Computed values

crystal  method  log10 hole carrier concentration (cm-3)  thermal ionisation energy of the acceptor [eV]  log10(compensating charge concentration [cm^-3])  solute supersaturation Δμ [eV]
GaP with 10^17 beryllium dopant atoms per cubic centimetre, synthesized at 1000 °C with the anion share set to 0.5  VASP (PBEsol)  16.98  0.0392  13.51  -1.37